Simulation summary

monoclinic Li₂CdSiSe₂STe (Cm, #8) | LDA (remark: doubtful: it includes the strain energy of another functional's geometry) | energy of mixing from Li2CdSiSe3Te and Li2CdSiS3Te in the Cm structure -4.462 meV/atom
triclinic Li₄Cd₂Si₂SeS₅Te₂ (P1, #1) | HSE12 (remark: doubtful: it includes the strain energy of another functional's geometry) | energy of mixing from Li2CdSiSe3Te and Li2CdSiS3Te in the Cm structure -0.342 meV/atom
triclinic Li₂CdSiSeS₂Te (P1, #1) | HSE12 (remark: doubtful: it includes the strain energy of another functional's geometry) | energy of mixing from Li2CdSiSe3Te and Li2CdSiS3Te in the Cm structure -2.262 meV/atom